When a sheet of ZrNbSe4 [P2/m] (2 layers) is calculated with HISS+SOC, the computed band gap is 0.0 eV. We ran LDA on In3Se4 [R-3m, no. 166] and found that its density of states within about 0.2 eV of the Fermi level is 0.165 states/eV per atom. When Cl substituting for S (3-fold site) in Mo6TlS8 [R-3] (1 in 16) is calculated with PBEsol, the density of states within about 0.4 eV of the Fermi level is 0.573 states/eV per atom. When Hf6CN5 [C2/m, no. 12] is calculated with MACE-MPA-0 (machine-learned potential), the lowest optical phonon at the zone centre (negative if imaginary) is 88.76 cm⁻¹. When aluminum substituting for platinum in Pt2Ta [I4/mmm, no. 139] (1 out of 18) is calculated with HSE06, the density of states within about 0.4 eV of the Fermi level is 0.274 states/eV per atom. We ran MACE-MPA-0 (machine-learned potential) on the (101) surface of Ti4GeSi [P4/mcc] (7.7 Å film) and found that its surface energy is 1.8 J/m². We ran PBEsol on NiCo2Ti2Si4(11-20) surface [P-3m1, no. 164] (7.6 Å slab) and found that its density of states within about 0.2 eV of the Fermi level is 0.663 states/eV per atom. When a neutral iodine vacancy in H6CdI2C2N2O2 [P-1, no. 2] (supercell of 30 atoms) is calculated with TM, the net spin moment of the cell is 1 μB and the largest spin moment on one atom is 0.286 μB. We ran PBEsol on GaPdU(10-10) surface [P-62m, no. 189] (17.6 Å slab) and found that its work function is 3.3 eV. We ran r²SCAN on Y4SnSbSe2 [P2/m] and found that its computed band gap is 0.0 eV. When Ni2PdCo [P3m1, no. 156] is calculated with HSE06 (remark: doubtful: the cells may be in different spin or electronic states, so their differences needn't come from the stated change), the magnetic moment is 0.9 μB per atom. We ran HSE06 on Al3GaAs2Sb2(11-20) surface [P3m1, no. 156] (10.4 Å slab) and found that its mean distance to the nearest neighbour is 2.494 Å, its distance between the film's outermost nuclei is 9.170 Å and its shortest distance between two atoms is 2.403 Å. When GaIr6Fe5 [C2/m, no. 12] is calculated with HSE06 (remark: not the ground state), the magnetic moment is 1.8 μB per atom. When nickel substituting for platinum (site 1 of 4) in AgPt9V2 [P4/mmm, no. 123] (1 out of 18) is calculated with PBEsol (remark: doubtful), the net spin moment of the cell is 1.098 μB. When the (010) surface of ZnBi2O4 [C2/m] (3.4 Å film) is calculated with r2SCAN+rVV10, the computed smallest direct gap is 2.337 eV. We ran PET-MAD-S 1.6 (machine-learned potential) on Pd5Ag3Pt2Nb2 [Cm, no. 8] and found that its shear modulus (Hill average) is 56.91 GPa, its Young's modulus (Hill average) is 152.2 GPa, its highest zone-centre vibration of the computed cell is 202.2 cm⁻¹, its energy of mixing from NbPtPd4 and NbPtAg4 in the Cmmm structure is -23.63 meV/atom, its Poisson's ratio (Hill average) is 0.337 and its longitudinal speed of sound in a polycrystal is 4.304 km/s. We ran HSEsol on RuCo4Al5 [P4/mmm] and found that its computed band gap is 0.0 eV. We ran HSE06 on rhodium substituting for titanium in monoclinic dibarium titanate (1 out of 4) and found that its substitution energy is 9.3 eV. We ran HISS on TaHfSi [Ima2, no. 46] and found that its density of states within about 0.4 eV of the Fermi level is 0.379 states/eV per atom. When a neutral chlorine interstitial in ilmenite-type sodium manganese trichloride (supercell of 30 atoms) is calculated with LDA, the net spin moment of the cell is 29 μB and the largest spin moment on one atom is 4.300 μB. We ran r²SCAN on boron substituting for oxygen in Y3MgO [C2/m, no. 12] (1 out of 7) and found that its density of states within about 0.4 eV of the Fermi level is 0.706 states/eV per atom. We ran r²SCAN on copper silver sulfide [Pnma, no. 62] and found that its formation energy is -0.2 eV per atom. When oxygen substituting for sulfur (6-fold site) in trivanadium tetrasulfide [P63/m, no. 176] (1 out of 16) is calculated with r2SCAN+D3(BJ), the density of states within about 0.4 eV of the Fermi level is 0.520 states/eV per atom. We ran r²SCAN on magnesium substituting for lanthanum in rhombohedral perovskite CuLaO3 (12.5% Mg doping) (remark: doubtful) and found that its density of states within about 0.4 eV of the Fermi level is 0.239 states/eV per atom. We ran HSE06 on a neutral phosphorus vacancy (site 1 of 4) in Ga5InP6 [R3, no. 146] (supercell of 24 atoms) and found that its computed widest gap near the Fermi level is 0.802 eV and its computed gap between filled and empty levels is 0.000 eV. We ran HSE06 on the (10-10) surface of Cs2ThI6 [P-3m1] (14.5 Å film) and found that its mean distance to the nearest neighbour is 3.270 Å, its distance between the film's outermost nuclei is 12.49 Å and its shortest distance between two atoms is 3.035 Å. When a neutral silicon interstitial in V2SiN2S2 [P-6m2, no. 187] (28-atom cell, μi = μi(pure element)) is calculated with r²SCAN (remark: doubtful), the formation energy is 7.6 eV. We ran LDA on a neutral aluminum vacancy in AlGa3P2Sb2 [Cmm2, no. 35] (32-atom cell, μi = μi(pure element)) and found that its formation energy is 2.6 eV. We ran r²SCAN on a neutral niobium vacancy in ZnPd6Nb [P4/mmm, no. 123] (32-atom cell, μi = μi(pure element)) and found that its formation energy is 3.6 eV. We ran WC on V2MoO6 [P42/mnm] and found that its density of states within about 0.4 eV of the Fermi level is 0.592 states/eV per atom. We ran HSE06 on AgAu2(100) surface [Pnma, no. 62] (11.6 Å slab) (remark: doubtful: the k-mesh, or the interpolation on it, may be too coarse) and found that its work function is 4.5 eV. When RuCo4Mn [Amm2, no. 38] is calculated with PBEsol (remark: doubtful), the density of states within about 0.4 eV of the Fermi level is 1.394 states/eV per atom, the spin polarisation near the Fermi level is -5.30 %, the largest spin moment on one atom is 0.706 μB and the energy of mixing from MnRu5 and MnCo5 in the Amm2 structure is 28.87 meV/atom.